DFT results

N3 O2 P1 Sr1 Y2 (space group Fmm2, orthorhombic)
functional: r²SCAN
magnetization M: 0.00 μ_B/atom

Mg3HgB6O13 (space group Cmc21)
functional: r²SCAN
G: 81 GPa
Young modulus: 211 GPa

Ca1 Sn1 Te2 (space group R-3m, rhombohedral)
functional: r²SCAN+rVV10
mean atomic volume: 32.4 Å3/atom

Ba1 Cl1 F4 H6 N3 Zn3 (space group P1, triclinic)
functional: r²SCAN
magnetization M: 0.00 μ_B/atom

Ge1 Li2 S4 Sr1 (space group I-42m, tetragonal)
functional: G₀W₀@r²SCAN (with r²SCAN's spin-orbit coupling added)
calculated minimum direct band gap (G0W0+SOC): 4.09 eV
calculated difference between the direct and fundamental band gaps (G0W0+SOC): 0.00 eV

PbLu6Bi9Te24 (space group Cm)
functional: r²SCAN+rVV10
bulk modulus K: 29 GPa

Mn3 O8 Pb2 (space group C2/m, monoclinic)
functional: r²SCAN+U+rVV10
bulk modulus K: 81 GPa

Cr2 F8 Sn1 (space group P-1, triclinic), compare: mixture
functional: RPBE
volume calculated with the RPBE functional: 16.60 Å3/atom
RPBE formation energy: -2.482 eV/atom
highest RPBE on-site magnetic moment: 2.38 Bohr magnetons

B2 Co2 Ga1 (space group Immm, orthorhombic), (0 1 0) surface plane, slab: large
functional: RPBE
adsorption energy of atomic carbon at the GGA-RPBE level: 3.04 eV
adsorption energy of atomic oxygen at the GGA-RPBE level: 0.40 eV
DFT-RPBE ΔΔE_ads(C − O): 2.65 eV

Cr2 O6 W1 (space group P-31m, trigonal), (10-10) surface plane
functional: r²SCAN
E_surf: 1.73 J/m^2

As1 B4 P3 (space group Pmn2_1, orthorhombic), (1 2 0) surface plane
functional: r²SCAN
E_surf: 1.57 J/m^2

Li2FeAlO4 (space group C2221), (110) surface
functional: r²SCAN+U
E_surf: 1.24 J/m^2